rutile WO₂ (1 0 1) (7.1 Å thick layer) was studied in GGA-PBEsol, where its vacuum work function equals 3.8 eV. In experiments on WO2 (P21/c), the work function is 4.95 eV.

Within r²SCAN, CrRu₂ (0 0 1) (C2/m, No. 12) (18.1 Å thick layer) (remark: doubtful: it includes the strain energy of another functional's geometry) is found to have a surface energy per unit area of 3.1 J m⁻².

HgS (P4₂/mnm, No. 136) was studied in r2SCAN+D3(BJ), where its formation energy equals -0.2 eV per atom. As measured, HgS (α, P3121) has a formation enthalpy of -58 kJ/mol.

Within HSE06@PBE, ordered GaP₀.₂As₀.₈ (1 0 0) (Imm2, No. 44) (4.0 Å thick layer) is found to have a theoretical lowest direct band-gap energy E_dir of 2.338 eV. In the lab, bulk GaP0.2As0.8 (alloy, F-43m) shows a band gap of 1.65 eV (300 K, direct, electroreflectance).

Ta substituting for Sb (site 1 of 3) in SbTe (P-3m1) (1 in 18) was studied in MS-B86bl (remark: doubtful: the moment doesn't fit the electron count, so bands are partly filled on this k-mesh), where its net spin magnetic moment per cell equals 1.87 μB and its maximum spin magnetic moment on a single atom equals 1.029 μB.

A substitutional Ga impurity at the Ge site in Pd₆Cu₂Ge (C2/m, No. 12) (1/4 substitution) was studied in r²SCAN, where its substitutional energy equals -0.5 eV.

Within optB88-vdW, ordered Hg₀.₆Zn₀.₄Te (C2, No. 5) is found to have a formation energy of -0.2 eV per atom.

Within r²SCAN, MnNi₂ (0 0 1) (I4₁/amd, No. 141) (21.5 Å thick layer) is found to have a magnetic moment per atom of 1.6 μB per atom.